RuIrCo (Pmm2, No. 25)
functional: PBEsol
net magnetic moment μ: 0.24 μ_B/atom

MnIrZn4 (Immm, No. 71)
functional: HSE06
remark: not the ground state
net magnetic moment μ: 0.72 μ_B/atom